Calculated properties

We ran r²SCAN+rVV10 on ordered TlTe0.5S1.5 [Pnma] and found that its B/G ratio is 2.52, its longitudinal sound velocity is 2.37 km s⁻¹, its transverse sound velocity is 1.21 km s⁻¹, its mean acoustic wave velocity is 1.35 km s⁻¹, its Debye characteristic temperature is 134 K and its minimum phonon thermal conductivity is 0.29 W m⁻¹ K⁻¹. When Ta6Cr5Ru [Immm] is calculated with r2SCAN meta-GGA, the Ta-5d N(E_F) per eV per Ta atom is 0.37, the Cr-3d N(E_F) per eV per Cr atom is 0.82 and the Ru-4d N(E_F) per eV per Ru atom is 0.22. When Rb4SnSiSe6 [P1] is calculated with r²SCAN + SOC, the VB spin splitting is 51 meV and the spin-splitting energy ΔE (CB) is 0.00 meV. When Ca2SnBi4 intermetallic [I4/mmm] is calculated with r²SCAN+rVV10, the calcium electric field gradient (V_zz) is 0.84 ×10²¹ V/m², the Ca quadrupolar asymmetry parameter η_Q is 0.66, the size of the Ca NMR quadrupolar coupling C_Q is 0.834 MHz, the frequency of the uppermost Ca NQR line is 0.170 MHz, the tin electric field gradient (V_zz) is 11.4 ×10²¹ V/m² and the Sn quadrupolar asymmetry parameter η_Q is 0.00. We ran r2SCAN meta-GGA on Ca3Y3Pd4 [Amm2] and found that its ρ × λ (worst axis) is 29.5 ×10⁻¹⁶ Ω m². When Ca2Pd2Sn [C2/c] is calculated with r2SCAN meta-GGA, the 4d-projected electron count per Pd site in the occupied bands is 9.5, the normalized first moment of the occupied Pd 4d projected density of states about E_F is -3.10 eV, the 5s-projected electron count per Sn site in the occupied bands is 1.6, the normalized first moment of the occupied Sn 5s projected density of states about E_F is -7.55 eV, the 5p-projected electron count per Sn site in the occupied bands is 3.5 and the normalized first moment of the occupied Sn 5p projected density of states about E_F is -2.61 eV. When Ba4Pd2Bi5 intermetallic [P2/m] is calculated with r²SCAN+rVV10, the interband imaginary permittivity ε″ at 3 eV is 10 and the interband imaginary permittivity ε″ at 5 eV is 6.0. We ran r2SCAN meta-GGA on La6PtAg5 intermetallic [Cmmm] and found that its mean Bader charge on lanthanum atoms is 1.34 e, its mean Bader charge on platinum atoms is -1.99 e and its mean Bader charge on silver atoms is -1.21 e. We ran r2SCAN meta-GGA on LaSc4In5 intermetallic [P4/mmm] and found that its La-5d N(E_F) per eV per La atom is 0.78, its La-4f N(E_F) per eV per La atom is 0.13, its Sc-3d N(E_F) per eV per Sc atom is 0.79, its In-5s N(E_F) per eV per In atom is 0.041 and its In-5p N(E_F) per eV per In atom is 0.18. We ran r²SCAN+rVV10 on Bi3Te2Se [P-3m1] and found that its interband imaginary permittivity ε″ at 3 eV is 20 and its interband imaginary permittivity ε″ at 5 eV is 2.8. When NaHg2UCl6 (sodium mercury uranium chloride) [Fm-3m] is calculated with r²SCAN+U shifted to the HSE06 gap, the direct absorption coefficient at 589 nm is 0.61 per μm and the ideal solar cell efficiency for a 0.5 μm thick absorber with direct absorption only is 23.5 %. We ran r²SCAN+U+rVV10 on MnH2I4 [P-1] and found that its abs(m_spin) on Mn (SOC) is 4.61 μ_B.